Within DFT-r2SCAN, Sc₂CF₂ MXene is found to have a Hill-averaged shear modulus G_H of 55.89 GPa, a Hill Young's modulus E_H of 132.3 GPa, an elastic constant C11 of 271.2 GPa, an elastic constant C12 of 71.75 GPa, an elastic constant C13 of 45.83 GPa and an elastic constant C33 of 39.04 GPa.
Within BLYP, V_Ga⁰ (7-fold site) in monoclinic Sr₃Ag₂Ga₇ [C2/m] (36-atom cell, chemical potentials of the pure elements) (remark: doubtful: it includes the strain energy of another functional's geometry) is found to have an E_form of 0.42 eV.
V_Sn⁰ (next to 4 S and 2 Se) in monoclinic HfSn₃S₇Se [Cm] (24-atom cell, chemical potentials of the pure elements) was studied in HSE06+D3(BJ) (remark: doubtful: it includes the strain energy of another functional's geometry), where its E_form equals 3.93 eV.
Within TASK, the (001) surface of cotunnite PbCl2 [Pnma] (19.9 Å film) is found to have a conduction band minimum below the vacuum level of 3.16 eV.
Os substituting for Ru in Ca2Ru2O7 [Fd-3m] (1 in 8) was studied in HSE12s, where its max. atomic spin moment m_s equals 1.876 Bohr magnetons.
Within DFT-HSE06, trigonal Pt₄Cu₃Al₃(112̄0) surface [P3m1] (4.2 Å thin film) is found to have a work function Φ of 4.76 eV.
Within DFT-PBEsol, Ti4RuCoCu2 [P4mm] is found to have a cell parameter a of 3.056 Å, a c of 11.74 Å, a calculated density of 7.249 g cm⁻³, an average nearest-neighbor distance of 2.536 Å and a shortest interatomic distance of 2.500 Å.
monoclinic MnPt₆Ni₅(001) surface [P2/m] (6.5 Å thin film) was studied in DFT-r2SCAN (remark: doubtful), where its work function Φ equals 5.02 eV.
orthorhombic Sc₂SbBi(100) surface [Pbcm] (8.3 Å thin film) was studied in HISS (remark: doubtful), where its conduction band minimum below the vacuum level equals 4.24 eV.
Within DFT-HSE06, the (100) surface of orthorhombic YTaO₄ (yttrium orthotantalate) [Pmn2₁] (8.9 Å thin film) is found to have a valence band maximum below the vacuum level of 6.07 eV.
monoclinic Sc₈P₂TeSeS₄ [C2/m] was studied in DFT-r2SCAN, where its D(E) averaged from about 0.4 eV below to about 0.4 eV above E_F equals 0.465 states/eV per atom and its excess enthalpy over a mechanical mixture of Imma Sc₄PSeS₂ and Imma Sc₄PTeS₂ equals -11.62 meV atom⁻¹.
The (100) surface of Sc5CO5 [C2/m] (4.7 Å film) was studied in MACE-MPA-0 (machine-learned potential), where its surface energy σ equals 2.40 J/m².
A neutral Se vacancy (next to 4 Co) in Co5NiSe8 [I-4m2] (28-atom cell) was studied in r²SCAN+rVV10 (remark: doubtful: the cells may be in different spin or electronic states, so their differences needn't come from the stated change), where its net spin magnetic moment per cell equals 3.943 Bohr magnetons.
Within BEEF-vdW, tetragonal TiPd₂(001) surface [I4/mmm] (4.3 Å thin film) is found to have a calculated E_g of 0.00 eV.
Within r²SCAN+SOC, tetragonal La₄Sc(101) surface [I4/mmm] (10.7 Å thin film) is found to have a work function Φ of 2.87 eV.
Within r²SCAN+rVV10, cubic TiNi₂Al(110) surface [Fm3̄m] (4.1 Å thin film) is found to have a D(E) averaged from about 0.2 eV below to about 0.2 eV above E_F of 1.019 states/eV per atom.
Within DFT-r2SCAN, Heᵢ⁰ in monoclinic Ca₃Au₉Sn₂ [C2/m] (28 atoms per supercell) is found to have a D(E) averaged from about 0.4 eV below to about 0.4 eV above E_F of 0.329 states/eV per atom.
hexagonal Y₄SnC₂Bi(112̄0) surface [P6̄m2] (3.6 Å thin film) was studied in DFT-HSE06 (remark: doubtful: it includes the strain energy of another functional's geometry), where its surface energy σ equals 0.91 J/m².
Within DFT-PBEsol, Ag_Cu⁰ in L12-ordered AgCu₃ (32-atom simulation cell, Ag-rich chemical potentials) is found to have an E_form of 0.31 eV.
orthorhombic HfTl₂Ga [Fmmm] was studied in PET-MAD-S 1.6 (machine-learned potential), where its bulk modulus K equals 75 GPa.
Within DFT-HSE06, a slab cut parallel to the (110) plane of MgZrZn₂ (about 12 Å thick, with silver in place of the outermost magnesium) is found to have a work function Φ of 4.34 eV.
Within DFT-r2SCAN, Se_P (next to 1 B) in monoclinic GaBPSb [Cm] (1/6 substitution) is found to have a ΔE_sub of 1.14 eV.
Experiment gives Ni (Fm-3m) a mean surface energy of 1.94 J/m² (at melting point, in vacuum, zero creep). The (110) surface of cubic Ni (nickel) [Fm3̄m] (6.1 Å thin film) was studied in EAM (force field), where its surface energy σ equals 2.05 J/m².
Within DFT-r2SCAN, orthorhombic ZrTaAu₈ [Cmmm] is found to have an average distance between Zr and its 12 nearest neighbours of 2.932 Å.
tetragonal HfAgZn(100) surface [I4mm] (7.6 Å thin film) was studied in mBEEF, where its D(E) averaged from about 0.2 eV below to about 0.2 eV above E_F equals 0.753 states/eV per atom.
Within r²SCAN-L, orthorhombic MnCo [Pmma] is found to have a D(E) averaged from about 0.2 eV below to about 0.2 eV above E_F of 0.933 states/eV per atom and a Fermi-surface average of v_F of 2.867 10⁵ m/s.
Within DFT-r2SCAN, a neutral Te interstitial in Na2AcSbTe4 [P2/m] (32-atom cell, from the pure elements) is found to have an E_form of 0.58 eV.
In4GaP3As2 [Imm2] was studied in DFT-PBEsol, where its average volume per atom equals 25.3 A^3/atom.
Within DFT-HSE06, chalcopyrite BeCN₂ is found to have a cell parameter a of 3.735 Å, a c of 6.918 Å, a calculated density of 3.376 g cm⁻³, an average nearest-neighbor distance of 1.533 Å and an average distance between C and its 4 nearest neighbours of 1.482 Å.
Within r²SCAN+rVV10, the (11-20) surface of ScCuOS [R-3m] (3.6 Å film) is found to have a conduction band minimum below the vacuum level of 3.53 eV.
Within DFT-r2SCAN, β-plumbic oxide(100) surface [P4₂/mnm] (12.5 Å thin film) is found to have a conduction band minimum below the vacuum level of 7.51 eV.
Pb_Co in CsCl-type TiCo (1/16 substitution) was studied in DFT-r2SCAN, where its ΔE_sub equals 2.22 eV.